Computed values

## clean Si(001)-2×1, reaction SiH2Cl2(g) → SiHCl2* + H* (dissociative adsorption; SiHCl2 goes to the Sn atom and H to the Si atom) at the two atoms of one dimer (bare Si and bare Sn), 2.36 nm² cell
r²SCAN+rVV10 results
remark: the saddle covers only part of the step
d(Si–Sn) at the TS (bond formed): 3.37 Å
d(H–Si) at the TS (bond formed): 1.57 Å
d(Si–H) at the TS (bond cleaved): 1.85 Å
lower bound on the imaginary vibrational wavenumber of the transition state: 151 cm-1